According to DFT (LDA), the neutral V(In) defect in CuInSnO4 (Imma) (28-atom cell, μi = μi(pure element)) (remark: doubtful: it includes the strain energy of another functional's geometry) has a defect formation energy of 4.73 eV.

According to DFT-PBEsol, the neutral V(Na) defect (site 1 of 2) in Na2BiNbO6 (R3) (30-atom cell, μi = μi(pure element)) has a defect formation energy of 4.64 eV.

According to DFT-PBEsol, the neutral In(Ga) defect in InGaAl2N4 (Pm) (32-atom cell, μi = μi(pure element)) has a defect formation energy of 1.67 eV.

According to PET-OMat-S (machine-learned potential), a neutral Lu interstitial in fluorite-type LuH2 (Fm-3m) (24-atom cell, Lu-rich) has a defect formation energy of 6.02 eV.